[r2SCAN] CaZn(AsO4)(OH) (P212121): elastic constant (C44) = 46.2 GPa, elastic constant (C55) = 42.0 GPa, elastic constant (C66) = 43.0 GPa
[r2SCAN] intermetallic PrPdCd (#189): electron phonon coupling lambda = 0.51, three lowest branches share of lambda = 21 %, superconducting temperature without 4f moments = 0.77 K, superconducting temperature anisotropic without 4f moments = 0.80 K, superconducting temperature by McMillan's formula without 4f moments = 0.87 K, superconducting temperature by Allen and Dynes formula without 4f moments = 0.89 K
[r2SCAN] scandium iridium silicide (Sc₄Ir₇Si₆) (#229): resistivity rise at 300 K = 0.38 % per K, resistivity at 77 K = 6.1 μΩ cm, resistivity of 8nm wire along best of three axes at 300 K = 70 μΩ cm, current weighted mean free path at 300 K = 5.4 nm, Drude lifetime at 300 K = 15 fs, electronic thermal conductivity by Wiedemann Franz at 300 K = 15 W/(m K)
[r2SCAN with spin–orbit coupling] ordered ZnSe₀.₅S₀.₅ (#156), p-type transport: Seebeck coefficient at 600 K (doping 1e+18 per cm³) = 573 μV/K, Seebeck coefficient at 600 K (doping 1e+19 per cm³) = 378 μV/K, Seebeck coefficient at 600 K (doping 1e+20 per cm³) = 206 μV/K, Seebeck coefficient at 600 K (doping 1e+21 per cm³) = 87 μV/K
[r2SCAN] SrSbF7 (P-1): rms displacement at 298 K (F, a) = 0.147 Å, rms displacement at 298 K (F, b) = 0.150 Å, rms displacement at 298 K (F, c) = 0.161 Å
[r2SCAN with spin–orbit coupling] Ag2HgGeSeS3 (Cm), electrons (remark: The undoped crystal's own electrons and holes change the coefficient by 10 μV/K or more up to 10¹⁸ per cm³ at 600 K and up to 10¹⁹ at 900 K, and the second set's often at heavier doping and lower temperature too. Those values hang on the gap, and on giving electrons and holes the same relaxation time. r2SCAN usually makes a gap too narrow. HSE06 gives these bands a gap of 1.04 eV): Seebeck coefficient at 600 K (doping 1e+18 per cm³) = -271 μV/K, Seebeck coefficient at 600 K (doping 1e+19 per cm³) = -140 μV/K, Seebeck coefficient at 600 K (doping 1e+20 per cm³) = -51 μV/K
[r2SCAN] praseodymium cobalt germanide (PrCo₂Ge₂) (#139): mean on site force constant (Pr) = 107 N/m, mean on site force constant (Co) = 148 N/m, mean on site force constant (Ge) = 164 N/m
[HSE06] CaMn(PO₄)₂ (#147): electronic permittivity = 3.78, refractive index = 1.94, birefringence = 0.040, reflectance below the gap = 0.103, electronic polarisability = 15.4 Å³ per formula unit
[r2SCAN] TiTaC2 (P4/mmm): resistivity at 300 K = 15.0 μΩ cm
[r2SCAN+rVV10] Ba₂Ca₂Sb₂O (#139), at 300 K: median speed (heat carriers along the best direction) = 1.8 km/s, median lifetime (heat carriers along the best direction) = 12 ps
[r2SCAN] BiMgO(PO₄) (#14): strongest infrared line = 1033 cm-1, strongest infrared line's intensity = 746 km/mol, total infrared intensity = 6254 km/mol, highest polar longitudinal frequency = 1130 cm-1
[HSE06 with spin–orbit coupling] Ag₃TaTe₂Se₂ (#35), p-type transport: highest power factor over relaxation time (300 K) = 5.8 ×10¹⁰ W/(m K² s), highest power factor over relaxation time (600 K) = 18 ×10¹⁰ W/(m K² s), highest power factor over relaxation time (900 K) = 31 ×10¹⁰ W/(m K² s)